DFT results

| compound | symmetry | case | theory | remark | result |
|---|---|---|---|---|---|
| atomic Cl adsorbed on Si-terminated CoSi2(111) precovered with 3.6 CO per nm² | - | 1.12 nm² cell | rev-vdW-DF2 | - | minimum adsorbate–surface Cl–Si distance 2.11 Å |
| a-In–Ga–Zn–O with cation ratio In:Ga:Zn = 1:3:6 | - | O atom (bonded to 2 Ga and 1 Zn; 3.21 Å from the defect) at an O vacancy with one H 3.7 Å away (charge -1; as H on metal; the missing O was bonded to 1 Ga and 3 Zn; the metals nearest to the vacant site are Ga at 1.3 Å, Ga at 1.7 Å, Zn at 2.3 Å, Zn at 3.3 Å and Zn at 3.4 Å) | r2SCAN | not checked against measurements; a learned potential made the glass; metals trap two of the electrons, and in HSE06 such forms are almost never as stable as charge +1; without the cell's charged background, about 0.2 eV higher per unit of positive charge; with the core hole its sign may differ | O 1s binding energy shift without final-state effects, relative to the O average in the defect-free film 0.69 eV; initial-state O 1s core-level binding energy shift relative to the same atom in the defect-free structure 0.15 eV |
| a Ga vacancy with added 2 H near the interface of Al2O3 on GaN(0001) | - | 3.4 Å into the GaN from interface 1, the Ga face, (0001), of GaN against Al2O3 | HISS | one site in one model; the defect moves or rebonds away from this site; includes a wider rearrangement of the stack; an unsure charge correction; not checked against measurements | binding energy relative to 2 atomic H (positive if bound), EF = 0 at the GaN VBM 8.86 eV |
| Pt_2 on unpassivated Ge(100) p(2×2) (buckled-dimer reconstruction) | - | most stable isomer identified, with any surface reaction | PBEsol | the same calculation in r2SCAN+rVV10 missed its lab check; may include a change of the surface itself; an atom lies within the surface; it reacts with the surface, and a lower structure may well be missing | cluster binding energy per atom vs. separated adatoms on the surface (positive = bound) 0.16 eV; formation energy per metal atom (reference: bulk metal) -0.01 eV |
| H interstitial near the interface between HfO2 and In-terminated InAs(001) | - | 4.7 Å into the amorphous HfO2 from interface 2, the lower cation-terminated (001) face of InAs against HfO2, bonded to 1 O at charge +1, bonded to 2 Hf at charge -1 | HSE06 | one site in one model; this method missed its lab check | Fermi contact coupling of 1H at the atom carrying the most spin, charge state 0 726.3 MHz |
| Si(100)-(2×1), with one F on each dimer atom | - | Hf atom (in C9H17HfN2; bonded to 2 N and 5 C, and to F of the surface) of reacted HfCp(NMe2)3 (split into C9H17FHfN2 (with F from the slab, with no bond to the surface) and C2H6N (on Si)), coverage 0.85 per nm² | PBEsol ΔSCF on r2SCAN+rVV10 geometries | not checked against measurements; other products may be lower; less sure for a transition metal in a compound | Hf 4f7/2 XPS chemical shift relative to hafnium bonded to 3 N and 5 C in gaseous cyclopentadienyl tris(dimethylamino)hafnium 1.01 eV |
| monoclinic hafnia | - | nitrogen–vacancy complex (N_O–V_O), O sites: CN = 3 to Hf, d_avg = 2.08 Å, and CN = 3 to Hf, d_avg = 2.08 Å, M = 0 μB (q = +3), 1 μB (q = +2), metastable at q = +2 | HISS + one-dimensional multiphonon theory with HSE06 coupling | one charge is never the lowest (negative U); other routes probably dominate; depends on where the coupling is taken; such values missed their lab check badly, and real capture can be far faster | direct non-radiative multiphonon capture cross-section for electrons at 300 K, defect initially in charge state +3 1.7e-16 cm² |
| HF2⁻ attack on the Si–H bond of SiH-H at an edge site of a 10-atom Si cage cluster terminated with H as on Si(100), in aqueous solution | - | extra explicit waters: 3, etchant: 1 M, mechanism: associative | ωB97M-V/SMD//B3LYP-D4 | this method missed its lab check | gas-phase electronic contribution to the activation free energy at 25 °C -9.7 kJ/mol; solvation contribution to the Gibbs free energy of activation (implicit solvent, 25 °C) 46.9 kJ/mol; contribution of the zero-point energy change to the free energy of activation at 25 °C -2.4 kJ/mol |
| isolated Rh atom dissolved in sp²-bonded a-BN | - | defect charge -1, EF at mid-gap, mean over cells (lowest-energy site in each) | PBEsol on r2SCAN geometries | not checked against measurements; the glass is a bond-switching model; the glass settled further in some cells | E_sol vs. bulk Rh 1.49 eV; insertion energy relative to an isolated Rh atom -5.18 eV |
| amorphous SiO2 with 2.1 OSiMe3 and 2.1 OH per nm² | - | B atom (in BCl2; bonded to 2 Cl, and to C of the surface) of reacted BCl3 (split into CH3BCl2 (with CH3 from the slab, with no bond to the surface) and Cl (on Si)), coverage 0.69 per nm² | r2SCAN+rVV10 | one small patch, and a learned potential made the glass; the surface is metastable, as it has a lower form; other products may be lower | length of the B–Cl bond 1.76 Å; bond length between adsorbate B and surface C 1.55 Å; vertical distance above the highest heavy atom of the adsorbate-free surface -0.3 Å |
| Ti5Si3 (pentatitanium trisilicide) | P63/mcm | antimony atom occupying a titanium lattice site (Sb_Ti), energetically preferred site among the inequivalent ones | PBEsol on r2SCAN geometries | not checked against measurements | Sb impurity formation energy, referenced to bulk Sb and bulk Ti 2.52 eV |
| gas-phase ligand-exchange reaction Mo(N(CH3)2)4 + Al(CH3)3 → Mo(N(CH3)2)3(CH3) + Al(N(CH3)2)(CH3)2 | - | - | transition-state theory with Eckart tunneling on ωB97M-V//ωB97X-D3(BJ) | not checked against measurements; overstated, as the saddle lies below the reactants | log10 of the per-collision reaction probability at 100 °C in the high-pressure limit -5.8; log10 of the per-collision reaction probability at 200 °C in the high-pressure limit -5.7; log10 of the per-collision reaction probability at 300 °C in the high-pressure limit -5.6; log10 of the per-collision reaction probability at 400 °C in the high-pressure limit -5.5 |